Computed values

NaAlO2 (space group P63/mmc), on the lattice of AgAlO2 | PBEsol (remark: doubtful) | hole mass (harmonic mean over directions): 1.027 m_e
ZnHgMg₂Te₄ (space group Pmm2), +1.6% isotropic strain within the (100) plane | PBE0 | computed smallest direct gap: 2.278 eV
CaGeN (space group P4/nmm), +3% uniaxial strain along [001], other dimensions held | HSE06 | computed band gap: 0.00 eV
SnSr₃Li₄GeN₆ (space group Cm) | SevenNet-0 (machine-learned potential) | shear modulus (Hill average): 37.50 GPa | Young's modulus (Hill average): 95.42 GPa | highest zone-centre vibration of the computed cell: 656.7 cm⁻¹ | Poisson's ratio (Hill average): 0.272 | longitudinal speed of sound in a polycrystal: 5.187 km/s | transverse speed of sound in a polycrystal: 2.901 km/s